bare Ta(110), surface Ta atom (bonded to 10 Ta, and to Cl of the adsorbate; 0.1 Å above the adsorbate-free surface's top heavy atom; one of 6 alike) beside reacted SiCl4 (split into ClSi (on Ta) and 3 × Cl (on Ta)), coverage 0.81 per nm² | RPBE ΔSCF on r2SCAN+rVV10 geometries (remark: its lab check passed, but had no case like this; other products may be lower) | Ta 4f7/2 BE (vs. EF, one-point calibration to experiment): 22.00 eV | Ta 4f7/2 binding energy shift relative to the substrate peak: 0.43 eV